First-principles data

According to diffusion Monte Carlo on cohesion (with LDA's fixed nodes, against r2SCAN), dipotassium sodium hexafluoroaluminate (K2NaAlF6) (No. 225) has a ΔE_coh (DMC − DFT) of 0.05 eV atom⁻¹.
According to G0W0@r2SCAN, before the exciton, wurtz-stannite AgCd2GaS4 has a calculated Eg (G0W0, no excitonic correction) of 2.44 eV.
At the r2SCAN level, a (001)-oriented GdFeSi surface (No. 129) shows a surface formation energy of 0.87 J/m².
At the PET-OMat, by classical dynamics at 300 K level, V3GeC2 (No. 194) (temperature: 1600) shows a coefficient of linear thermal expansion (CLTE) at 300 K from MD simulations using a universal machine-learning potential of 10.8 ppm/°C.
At the HSE06 level, ScGaO3 (No. 221) shows a calculated band gap of 2.71 eV.
At the r2SCAN level, a (001)-oriented Sr3InP3 surface (No. 62) shows a surface formation energy of 0.56 J/m².
According to r2SCAN, Ta3Mo2Os (No. 65) has an enthalpy of formation of -0.36 eV atom⁻¹.
At the PBEsol level, MnPd3Zn12 (No. 123) shows a ρ_calc of 8.90 g/cc, an energy relative to the most stable decomposition products of 35 meV/atom and a total density of states (TDOS) at EF of 0.33 per eV per atom.
At the r2SCAN level, a (10-11)-oriented Ba2MgC6O6N6 surface (No. 148) (remark: perhaps lowered by a distortion) shows a surface formation energy of 0.51 J/m².
According to r2SCAN, the (0001) surface of MnTi2S6 (P-3m1) has an IP of 6.08 eV.
At the r2SCAN+U level, InVF4 (No. 15) shows a net spin moment of 0.00 Bohr magnetons per atom.
At the r2SCAN+rVV10 level, LiTcO4·3H2O (No. 186) shows a ρ_calc of 2.66 g/cc, an energy relative to the most stable decomposition products of -8 meV/atom and an E_coh of 4.18 eV atom⁻¹.
At the r2SCAN level, LaCr4Al8 (No. 139) shows a calculated band gap of 0.00 eV.
At the r2SCAN level, Ba3Ni7C2 (No. 166) shows a net spin moment of 0.00 Bohr magnetons per atom.
At the r2SCAN+D4 level, GeAs4Te7 (P-3m1) shows a ρ_calc of 6.26 g/cc and an energy relative to the most stable decomposition products of 27 meV/atom.
Experiment gives GeS2 (phase not stated) a cohesive energy of 3.63 eV per atom (heats of formation). At the diffusion Monte Carlo on cohesion (with LDA's fixed nodes) level, 1T-germanium(IV) sulfide shows an atomisation energy per atom calculated with diffusion QMC of 3.49 eV atom⁻¹.
According to r2SCAN+rVV10, HfSe2S (No. 11) has a calculated band gap of 0.59 eV.
At the PBEsol level, YGe3 (No. 63) shows a net spin moment of 0.00 Bohr magnetons per atom.
According to HSE06, Cd2ZnSe2S (Cmc21) has a calculated smallest direct band-gap energy Eg,dir of 2.02 eV and a calculated SOC-corrected band gap of 1.94 eV.
According to r2SCAN+rVV10, a (10-3)-oriented Cd5OS4 surface (No. 4) has a surface formation energy of 0.59 J/m².
At the r2SCAN level, the (100) surface of La3Co2Ga3 (C2/m) (no spin) shows a surface formation energy of 0.74 J/m².
According to r2SCAN, MgNi3Ge2 (No. 194) has a calculated band gap of 0.00 eV.
According to r2SCAN+U, Mg2MnF6 (P-31m) has an enthalpy of formation of -3.53 eV atom⁻¹.
According to r2SCAN, a (10-10)-oriented Zr5ZnPb3 surface (No. 193) has a surface formation energy of 1.28 J/m².